DFT results

Q: What does r²SCAN give for interstitial hydrogen in amorphous indium gallium zinc oxide (In:Ga:Zn = 3:1:2) (remark: a learned potential made the glass; not checked against measurements; the RPA puts such levels lower in energy; some of its traps are shallow in r2SCAN, and may ionise in a larger cell)?
A: The standard deviation over samples of the transition level (+1/-1, between each charge's most stable site) is 0.16 eV.